Computed values

According to r²SCAN+D3(BJ), TiSTe (R3̄m) (remark: without LO-TO splitting) has an ω_max(Γ) of 360 cm^-1.